[DFT (r2SCAN)] non-crystalline In-Ga oxide of metal composition In:Ga = 3:1, O atom (neighbours Ga at 1.89 Å (which has 3 O), In at 2.21 Å (5 O), In at 2.29 Å (6 O), In at 2.37 Å (6 O); 2.66 Å from the defect) at an O vacancy (charge +1; the missing O was bonded to 3 In and 1 Ga; nearest metals Ga at 1.9 Å, In at 2.1 Å, In at 2.4 Å, In at 2.5 Å and In at 3.7 Å) (remark: a learned potential made the glass; this form is never the stable one in HSE06): net s spin on the atom (in its PAW sphere) = 0.006 electrons, net p spin on the atom (in its PAW sphere) = 0.055 electrons
[HSE06 (relaxed in HSE06)] F_i defect in amorphous In-Ga-Zn oxide, cation ratio In:Ga:Zn = 1:3:6, site-averaged, E_F at the CBM, relative to ½F2 (remark: a learned potential made the glass; not checked against measurements): formation energy (charge -1) = -3.46 eV